{"compound": "BMe3 adsorbed on α-quartz SiO2(0001) with 9.7 geminal silanols per nm²", "system": "adsorbed without dissociation, 0.70/nm²", "method": "r²SCAN+rVV10", "nearest nonbonded approach of adsorbate B to surface O [angstrom]": 2.44}